{"compound": "GeSe₂ in non-crystalline form", "system": "one N2 molecule, at one cell's lowest site, centred 1.89 Å from the nearest atom of the undisturbed glass, closest contact N to Se 3.34 Å", "method": "r²SCAN+rVV10", "remark": "not checked against measurements; a learned potential made the glass; counted from a lower form of the glass", "solution energy (relative to the free gas, negative if bound) [eV]": -0.19, "zero-point energy correction to the solution energy [eV]": 0.03}
{"compound": "gaseous GeBr3I", "system": "name: tribromoiodogermane", "method": "binary-encounter-Bethe (BEB) theory on G0W0 levels//ωB97X-D3(BJ)", "remark": "not checked against measurements", "total electron-impact ionization cross section Q_ion(100 eV) [Å²]": 19.2, "total electron-impact ionization cross section Q_ion(200 eV) [Å²]": 14.1, "total electron-impact ionization cross section Q_ion(500 eV) [Å²]": 7.78, "total electron-impact ionization cross section Q_ion(1000 eV) [Å²]": 4.59}
{"compound": "m-HfO₂", "system": "defect pair of a scandium-for-hafnium substitution and an oxygen monovacancy (ScHf–VO), in its lowest form at each charge", "method": "DD-r²SCAN", "remark": "its two charges lie on unlike sites or axes; not checked against measurements", "(0/−1) charge transition level above the VBM [eV]": 5.09, "pressure coefficient of the (0/-1) transition level relative to the valence band maximum [meV/GPa]": 6, "pressure coefficient of the energy separation from the (0/-1) level up to the CBM [meV/GPa]": 1}
{"compound": "NbP", "space_group": "#109", "system": "free-standing (112) slab, 1.09 nm thick,, 10 atomic layers, unlike faces with the top one Nb-terminated, with 3.4 N atoms/nm² adsorbed in an ordered layer on the top face", "method": "PBEsol on rescaled r²SCAN geometries", "remark": "functionals differ widely on its moments", "electronic density of states D(EF) per atom of the conducting material [states/(eV atom)]": 0.401}
{"compound": "reaction AlH₃(N(CH₃)₃)* → AlH₂(N(CH₃)₃)* + H* on Rh(111) precovered with 11.9 Al per nm²", "system": "1.01 nm² cell", "method": "harmonic transition-state theory on RPBE//rev-vdW-DF2", "remark": "the barrier may be too high, as the path starts above the reactants' lowest state; the surface itself rearranges; the layer rearranges into a higher form than its reference, and a lower one may exist; the search may have missed a lower arrangement of the layer; may be too fast, as any rise to the separated fragments isn't counted", "log10 kf(200 °C) in s⁻¹": 4.7, "log10 kf(300 °C) in s⁻¹": 6.2, "log10 kf(400 °C) in s⁻¹": 7.2, "log10 of the reaction probability per gas-surface collision at 300 °C": -4.1}
{"compound": "N substituting for O near the a-SiO₂/a-InGaZnO₄ interface", "system": "6.5 Å into the amorphous InGaZnO4 from interface 1, at a site bonded to 1 Ga + 1 In + 1 Zn", "method": "TASK", "remark": "one site in one model; includes a wider rearrangement of the stack; not converged with the cell's size; an unsure charge correction; its depth differs with its charge; the same calculation in HSE06 missed its lab check", "effective correlation energy U_eff at charge state +2 [eV]": 0.69}
{"compound": "a-InZnO (In:Zn = 1:2)", "system": "O atom (neighbours Zn at 1.86 Å (which has 3 O), Zn at 1.90 Å (4 O), Zn at 1.94 Å (4 O); 3.28 Å from the defect) at an O vacancy (charge 0; the missing O was bonded to 1 In and 3 Zn; nearest metals In at 1.3 Å, Zn at 1.7 Å, Zn at 2.4 Å, Zn at 2.6 Å and Zn at 3.5 Å)", "method": "r²SCAN with a full core hole", "remark": "such values missed their lab check; a learned potential made the glass", "ΔE_onset (O K-edge XAS, relative to the same atom without the defect) [eV]": -0.61, "centre-of-gravity shift of the O K-edge absorption spectrum with respect to the same atom in the defect-free cell [eV]": 0.37}
{"compound": "SiO2 on Si(001) (model 2)", "system": "O atom (bonded to 2 Si at 1.64 to 1.65 Å with an angle of 163°; 3.8 Å from the defect's centre; 2.4 Å into the amorphous SiO2 from the other interface) at interstitial H (charge +1; 5.4 Å into the amorphous SiO2 from the interface) in a stack", "method": "HSE06", "remark": "one small model of the interface", "ground-state O partial charge from intrinsic atomic orbitals [e]": -0.91}
{"compound": "amorphous In-Ga-Zn oxide (In:Ga:Zn = 2:1:1)", "system": "Zn atom (bonded to 5 O; to 4 O without the defect; 3.57 Å from the defect) at an O vacancy (charge 0; the missing O was bonded to 3 In and 1 Zn; nearest metals In at 1.8 Å, Zn at 2.1 Å, In at 2.3 Å, In at 2.3 Å and Ga at 3.3 Å)", "method": "r2SCAN", "remark": "not checked against measurements; a learned potential made the glass; with the core hole its sign may differ", "initial-state Zn 1s core-level shift (CLS) from the mean Zn binding energy in the defect-free film [eV]": -0.20, "Zn 1s binding energy shift without final-state effects, relative to the same atom in the absence of the defect [eV]": 0.05}
{"compound": "cleavage of chlorine from surface-bound AlCl₂I, with AlClI and Cl both staying adsorbed, on Ni₂Al₃(101̄1) terminated by aluminum", "method": "RPBE//rev-vdW-DF2", "remark": "this method puts whole depositions too far uphill", "energy of reaction with all species adsorbed separately [eV]": -0.08}
{"compound": "atomic N adsorbed on fluorinated MgO(111), with 13.1 bridging F per nm²", "system": "coverage 1.09 per nm²", "method": "HSE06-D3//r²SCAN+rVV10", "remark": "not checked against measurements", "E_slab+ads − E_slab − E_ads,free [eV]": -0.08, "adsorption energy with respect to 1/2 N₂(g) [eV]": 4.83}
{"compound": "In₂O₃ in non-crystalline form", "system": "one He atom, at one cell's bottleneck, in a ring of 4 In and 4 O atoms, centred 1.68 Å from the nearest atom of the undisturbed glass, closest contact He to O 2.03 Å", "method": "rev-vdW-DF2 on r²SCAN+rVV10 geometries", "remark": "not checked against measurements; a learned potential made the glass; a lower path may be missing", "percolation barrier for permeation through the glass, measured from the free gas [eV]": 2.06, "migration energy Em (deepest site to the peak of the lowest-barrier path across the glass) [eV]": 1.50}